First-principles data

ωB97X-D3(BJ) gives the gas-phase oxygen atom transfer (OAT) reaction of WO<sub>3</sub> with CO forming WO<sub>2</sub> and CO<sub>2</sub> a length of the new carbon–oxygen bond in the second reaction product of 1.16 Å, a second-product Mayer bond order for the newly created C–O bond of 2.11 and a charge on the carbon centre in the second product by Hirshfeld partitioning of 0.35 e.
PBE0-D3(BJ) predicts that gaseous CH3CH(CH3)NCHCHO has a r(C–O) of 1.20 Å.
ωB97X-D3(BJ) gives gaseous FCO (name: fluoroformyl radical) a distance between C and O of 1.166 Å, a distance between C and F of 1.329 Å and a F–C–O valence angle of 128 deg.
PBE0-D3(BJ) gives gaseous CH3CH(OH)CH2NCH2 a r(C–O) of 1.41 Å and a r(O–H) of 0.96 Å.
ωB97X-D3(BJ) gives the transition state of the gas-phase reaction Al(CH3CH(CH3)O)(CH3)2 + Si(OCH3)(OSiH3)3 → Al(OSi(OSiH3)3)(CH3)2 + CH3CH(CH3)OCH3 (singlet path; second reactant: a molecular model of a methoxy group; surface modeled: silica) a bond-forming C···O distance of 2.11 Å and a MBO of the forming C–O bond of 0.34.